crystal	symmetry	system	theory	result
wurtzite GaN	P63mc	Ca on Ga's site next to P on N's site, charge 0, spin 1/2, about C3v symmetry, nucleus: Ca with 4 N at 2.18 to 2.58 Å and 1 P at 2.61 Å, part of the defect, 2.61 Å from the atom with the most spin	DD-PBE0 on HSE06 geometries	quadrupole coupling eQVzz/h of ⁴³Ca -7.31 MHz; net spin on the atom (in its Voronoi cell) 0.084 electrons
corundum (alumina)	-	complex of a Ca dopant on an Al site and a Ca dopant on an Al site, charge -1, spin 1/2, about C1 symmetry, nucleus: Ca with 6 O at 2.08 to 2.34 Å, part of the defect, 2.12 Å from the atom with the most spin	HSE06	quadrupole coupling eQVzz/h of ⁴³Ca -4.91 MHz; field-gradient asymmetry η 0.34; net spin on the atom (in its Voronoi cell) 0.017 electrons; net s spin on the atom (in its PAW sphere) 0.003 electrons; net p spin on the atom (in its PAW sphere) 0.007 electrons; net d spin on the atom (in its PAW sphere) 0.010 electrons